ScRhAu2 (P4/mmm), +1.5% uniaxial strain along [110] | DFT-HSE06 | theoretical band gap 0.00 eV
PbZnAg2S4 (I-4), ε_biax = -0.5% in the (001) plane | LDA+U | theoretical band gap 0.00 eV
TiGeO4 (I-4m2), ε_biax = +2.4% in the (001) plane | HSEsol | theoretical band gap 3.90 eV
ordered Cd0.25Hg0.25Zn0.5Te0.75Se0.25 (Cm) | DFT-r2SCAN | theoretical band gap 0.73 eV
In2MgGeN4 (I-42m), lattice fixed to that of MgIn2SnN4 | PBEsol+SOC | theoretical band gap 0.50 eV
ordered Sc0.2In0.8N (I-4m2) | revPBE0 | theoretical band gap 1.80 eV
CuAu2Ni (Pmmm) | DFT-HSE06 | theoretical band gap 0.00 eV
Ga7As5Sb2 (I-4m2), lattice fixed to that of Al7As5Sb2 | DFT-HSE06 | theoretical band gap 0.80 eV
NaCl-type HgS | DFT-HSE06 | theoretical band gap 0.00 eV [expt.: HgS (P3121): band gap 2.0 eV (red form)]
AlB2N3 (Imm2), uniaxially strained by -1% along [010] | WC | theoretical band gap 3.04 eV
Ti2ZrNbN4 (Pmm2), lattice fixed to that of HfZrTi2N4 | HSE12+SOC | theoretical band gap 0.00 eV
AlSn3Ca2 (Cm) | BEEF-vdW | theoretical band gap 0.00 eV
InBa3O (Pm-3m) | WC | theoretical band gap 0.00 eV
SnMoW2C4 (P3m1) | DFT-PBEsol | theoretical band gap 0.00 eV
CrB-type YSi, uniaxially strained by -1.5% along [010] | MS2 | theoretical band gap 0.00 eV [expt.: unstrained YSi (Cmcm): band gap 0 eV (metallic, no gap)]
Ca4GeSe5 (I4) | AM05 | theoretical band gap 1.91 eV
SnPb4S3Se2 (Imm2), ε_biax = -1% in the (100) plane | DFT-PBEsol | theoretical band gap 0.00 eV
CdBaO2 (R-3m) | DFT-HSE06 | theoretical band gap 2.94 eV
ordered Cd0.75Hg0.25S0.75Se0.25 (R3m) | DD-RSH-CAM | theoretical band gap 1.80 eV
Pt3CuCa2 (R-3m) | DFT-PBEsol | theoretical band gap 0.00 eV
HfSeS (P-3m1), 4 + 4 superlattice | rev-vdW-DF2 | theoretical band gap 0.22 eV
orthorhombic Sb2Se3 (Pnma) | DD-r2SCANH | theoretical band gap 1.34 eV [expt.: band gap 1.2 eV (orthorhombic, 0 K, approximate)]
ordered W0.25Mo0.75Se2 (P-6m2), uniaxially strained by +0.75% along [11-20] | r2SCAN+D3(BJ) | theoretical band gap 0.96 eV
Cd2SrBa2 (P-3m1), lattice fixed to that of Ba2SrIn2 | DFT-HSE06 | theoretical band gap 0.00 eV